Computed values

| compound | symmetry | method | result |
|---|---|---|---|
| scheelite-type strontium molybdate | - | r2SCANh | ε∞ 3.36; min ω_opt(Γ) 98 cm^-1; highest optical phonon frequency for q → 0 including the nonanalytic term 935 cm^-1 |
| ordered Mg0.8Hg0.2S | Cmc21 | r2SCANh | ε∞ 4.24; min ω_opt(Γ) 39 cm^-1; highest optical phonon frequency for q → 0 including the nonanalytic term 421 cm^-1 |
| Ge(SeO3)2 | P21/c | r2SCANh | ε∞ 3.19; min ω_opt(Γ) 79 cm^-1; highest optical phonon frequency for q → 0 including the nonanalytic term 886 cm^-1 |
| lutetium gallium oxide (LuGaO3) | P63cm | r2SCAN | ε∞ 3.97; min ω_opt(Γ) 76 cm^-1; highest optical phonon frequency for q → 0 including the nonanalytic term 720 cm^-1; average polar-mode frequency ⟨ω⟩ 301 cm^-1 |
| Na8Si7O18 | R-3c | r2SCAN | ε∞ 2.53; minimum optical vibrational frequency 65 cm^-1; highest optical phonon frequency for q → 0 including the nonanalytic term 1176 cm^-1; 1/ε∞ − 1/ε_0 0.2605 |
| SrIn2Se4 | Fddd | r2SCANh | ε∞ 5.70; min ω_opt(Γ) 35 cm^-1; highest optical phonon frequency for q → 0 including the nonanalytic term 252 cm^-1 |
| DySbTe3 | R3m | r2SCAN | ε∞ 15.97 |
| CdInAsS | Pca21 | r2SCANh | ε∞ 7.53; min ω_opt(Γ) 43 cm^-1; highest optical phonon frequency for q → 0 including the nonanalytic term 301 cm^-1 |